When a surface Hf atom (bonded to 6 O, and to F of the adsorbate; 1.1 Å below the adsorbate-free surface's top heavy atom; one of 3 alike) beside reacted TaF5 (split into F4Ta (on Hf and O) and F (on Hf)) on clean monoclinic HfO2(-111) surface (0.76 nm⁻² coverage) is calculated with r2SCAN ΔSCF on r2SCAN+rVV10 geometries (remark: its lab check passed, but had no case like this; other products may be lower; less sure for a transition metal in a compound), the ΔE_B(Hf 4f7/2) relative to the substrate line is 0.07 eV, the initial-state Hf 4f7/2 chemical shift referenced to the substrate signal is -0.10 eV and the final-state (screening) contribution to the Hf 4f7/2 binding energy shift from the substrate line is 0.17 eV.